Calculated properties

## amorphous HfO2 with 6.7 OH per nm², reaction WF6 → WF5* + F*, 1.19 nm² cell, gas at 10 Pa
transition-state theory on optB88-vdW//r2SCAN+rVV10 results
remark: r2SCAN+rVV10 missed its lab check on sticking probabilities; a higher saddle may lie on the way; includes a rearrangement of the surface; one patch of a glass that a learned potential made; other bonds change too; the product can fall back, so it assumes a further step that takes 1 s
log10 of the net rate per site in s⁻¹ at 150 °C, ignoring competing reactions: -2.6
log10 of the net rate per site in s⁻¹ at 250 °C, ignoring competing reactions: -2.0
log10 of the net rate per site in s⁻¹ at 350 °C, ignoring competing reactions: -1.6
log10 of the net rate per site in s⁻¹ at 450 °C, ignoring competing reactions: -1.3